| Crystal | Symmetry | Theory | Shear modulus μ [GPa] | Tensile modulus [GPa] | Poisson coefficient | Mass per unit volume [g cm⁻³] | Bulk modulus under hydrostatic loading [GPa] | Universal elastic anisotropy (AU) |
|---|---|---|---|---|---|---|---|---|
| AsOF | Cc | r²SCAN+rVV10 | 8.8 | 22.6 | 0.28 | 3.84 | 15.5 | 4.3 |
| ZrCrPt6 | P4/mmm, No. 123 | r2SCAN | 97.9 | 258 | 0.32 | 17.5 | 235 | 0.25 |
| FePdAs | P21/m, No. 11 | r2SCAN | 32.3 | 89.4 | 0.38 | 8.97 | 127 | 0.96 |
| MgHgZn2Se4 | I-42m | r²SCAN+rVV10 | 20.6 | 55.3 | 0.34 | 5.62 | 59.0 | 0.94 |